DFT results

Eu₄CaBr₄F₆ (#107) | r²SCAN+U, with Eu²⁺ and U = 5 eV | lowest empty 4f level in r2SCAN+U 12.4 eV | r2SCAN+U energy of the highest occupied 4f state 2.3 eV